scalar-relativistic r2SCAN run on Mg–Ge pair (neutral atoms, isolated), most stable electronic state found within the spin-unrestricted approach finished: difference between the numbers of majority- and minority-spin electrons at 0.5 Å = 0.00, difference between the numbers of majority- and minority-spin electrons at 0.6 Å = 2, difference between the numbers of majority- and minority-spin electrons at 0.7 Å = 0.00, difference between the numbers of majority- and minority-spin electrons at 0.8 Å = 0.00, difference between the numbers of majority- and minority-spin electrons at 0.9 Å = 2, difference between the numbers of majority- and minority-spin electrons at 1 Å = 2
r2SCAN+rVV10 run on diamond (100) surface, initially bare with (2×1) symmetric dimers, with 15.8 × 10¹⁴ O atoms/cm² adsorbed, removal of one surface atom as CO(g), A = 1.01 nm² per surface cell (remark: not checked against measurements; a rebuilt layer, which a real surface needn't reach; an upper bound; r2SCAN+rVV10's magnetism here may be an artefact) finished: removal energy of the most easily removed site found, with surface species providing any ligands = 3.02 eV
ωB97M-V//r2SCAN+rVV10 run on a-SiO2 with a surface OH coverage of 4.1 per nm², reaction O-H* + HfCp(NMe2)3 → O-Hf(C5H5)(NMe2)2* + HNMe2 (HfCp(NMe2)3 = (cyclopentadienyl)tris(dimethylamido)hafnium) at a full inhibitor layer of 1,2,4-triazole (bound by triazole + OH* → C2H2N3* + H2O; 3.4 per nm²), slab cell with a surface area of 1.45 nm² (remark: not checked against measurements; from a constrained structure, not a true saddle; one patch of a glass that a learned potential made; the slab has a lower form) finished: ΔE‡ relative to the separated reactants = 0.69 eV, E_TS − E_IS, with the adsorbed state as initial state (IS) = 1.72 eV, E_TS(inhibited) − E_TS(uninhibited), each at its best site = 2.40 eV
optB88-vdW//rev-vdW-DF2 run on elementary step SiHCl* → SiCl* + H* at the Co/Si-terminated (100) surface of CoSi (remark: not checked against measurements) finished: ΔE_rxn (species adsorbed separately) = 0.08 eV